When orthorhombic BaGa₂Sn₄ [Cmmm] is calculated with r²SCAN, the R(450 nm) is 70 %, the R(550 nm) is 68 %, the R(633 nm) is 71 % and the R(650 nm) is 71 %.
When La4CuIn12 [Im-3m] is calculated with r²SCAN, the R(450 nm) is 64 %, the R(550 nm) is 71 %, the R(633 nm) is 74 % and the R(650 nm) is 73 %.
When La2Ni4InP3 [P-4m2] is calculated with r²SCAN, the R(450 nm) is 43 %, the R(550 nm) is 45 %, the R(633 nm) is 44 % and the R(650 nm) is 43 %.
When rhombohedral LaYS₂ [R3m] is calculated with r²SCAN, the R(450 nm) is 23 %, the R(550 nm) is 34 %, the R(633 nm) is 58 % and the R(650 nm) is 62 %.
When tetragonal Y₂MgSn₂ [P4/mbm] is calculated with r²SCAN, the R(450 nm) is 47 %, the R(550 nm) is 49 %, the R(633 nm) is 52 % and the R(650 nm) is 52 %.
We ran r²SCAN on orthorhombic Sr₇Sn₃N₂ [Cmmm] and found that its R(450 nm) is 38 %, its R(550 nm) is 39 %, its R(633 nm) is 37 % and its R(650 nm) is 37 %.
We ran r²SCAN on Li4MgGa [P6/mmm] and found that its R(450 nm) is 53 %, its R(550 nm) is 64 %, its R(633 nm) is 70 % and its R(650 nm) is 72 %.
We ran r²SCAN on YNiGe2 [Cmcm] and found that its R(450 nm) is 48 %, its R(550 nm) is 47 %, its R(633 nm) is 49 % and its R(650 nm) is 50 %.
When Y2Rh3Ir2B4 [Fmmm] is calculated with r²SCAN, the R(450 nm) is 48 %, the R(550 nm) is 51 %, the R(633 nm) is 53 % and the R(650 nm) is 53 %.
When tetragonal VFe₈ [I4/mmm] is calculated with r²SCAN, the R(450 nm) is 54 %, the R(550 nm) is 54 %, the R(633 nm) is 56 % and the R(650 nm) is 56 %.
When orthorhombic titanium [Cmcm] is calculated with r²SCAN, the R(450 nm) is 56 %, the R(550 nm) is 56 %, the R(633 nm) is 59 % and the R(650 nm) is 59 %.
When tetragonal YScMg₆ [P4/mmm] is calculated with r²SCAN, the R(450 nm) is 54 %, the R(550 nm) is 61 %, the R(633 nm) is 61 % and the R(650 nm) is 60 %.
When Sn3BiAs4 [Cmmm] is calculated with r2SCAN+rVV10, the R(450 nm) is 82 %, the R(550 nm) is 79 %, the R(633 nm) is 79 % and the R(650 nm) is 79 %.
We ran r²SCAN on MgAl11 [P6/mmm] and found that its R(450 nm) is 92 %, its R(550 nm) is 92 %, its R(633 nm) is 92 % and its R(650 nm) is 92 %.
When cubic Mg₃Ni₂₀P₆ [Fm3̄m] is calculated with r²SCAN, the R(450 nm) is 50 %, the R(550 nm) is 47 %, the R(633 nm) is 57 % and the R(650 nm) is 60 %.
We ran r²SCAN on hexagonal LaScGe₃ [P6₃/mmc] and found that its R(450 nm) is 48 %, its R(550 nm) is 47 %, its R(633 nm) is 51 % and its R(650 nm) is 52 %.